{"compound": "perovskite-type KTaO3", "system": "(001) film at +2% biaxial strain, space group Amm2", "method": "r2SCAN+rVV10", "remark": "not checked against measurements", "mean bond length of K [Å]": 2.840, "shortest bond of K [Å]": 2.771, "effective coordination number of K": 11.9, "largest displacement of K from its ideal site [Å]": 0.09, "mean bond length of Ta [Å]": 1.989, "shortest bond of Ta [Å]": 1.924}